## Zr2FeZn [P4/mmm]
r2SCAN results
on-site magnetic moment m_Zr: -0.37 Bohr magnetons
on-site magnetic moment m_Fe: 1.86 Bohr magnetons
on-site magnetic moment m_Zn: -0.04 Bohr magnetons

## Ca-La-Ni compound CaLa12Ni6 [Im-3]
r2SCAN results
on-site magnetic moment m_Ca: 0.18 Bohr magnetons

## Rb2CrI4 (rubidium chromium iodide) [I4/mmm]
r²SCAN+U+rVV10 results
on-site magnetic moment m_Cr: 3.83 Bohr magnetons

## Y2CuGe4O12 [P-1]
r²SCAN+U results
on-site magnetic moment m_Cu: 0.74 Bohr magnetons